First-principles data

pristine Ta(110), Ta atom (in Cl4Ta; bonded to 4 Cl, and to Ta of the surface) of the adsorbed product of the step TaCl5 → TaCl4* + Cl*, coverage 0.81 × 10¹⁴ cm⁻²
functional: PBEsol ΔSCF on r2SCAN+rVV10 geometries
remark: its lab check passed, but had no case like this; the product may have lower forms; less sure for a transition metal in a compound
Ta 4f7/2 binding energy (referenced to the Fermi level, calibrated to one measured line): 23.04 eV
Ta 4f7/2 binding energy shift relative to the substrate peak: 1.48 eV

bare θ-TaN(0001), ending in Ta, surface Ta atom (bonded to 3 N, and to 2 C and 2 O of the adsorbate; 0.1 Å above the adsorbate-free surface's top heavy atom) beside reacted Mo(CO)6 (split into C5MoO5 (on Ta) and CO (on Ta)), coverage 1.12 × 10¹⁴ cm⁻²
functional: RPBE ΔSCF on r2SCAN+rVV10 geometries
remark: its lab check passed, but had no case like this; the surface is metastable, as it has a lower form; its calibration, in a metal, may not carry over; other products may be lower
Ta 4f7/2 binding energy (referenced to the Fermi level, calibrated to one measured line): 23.17 eV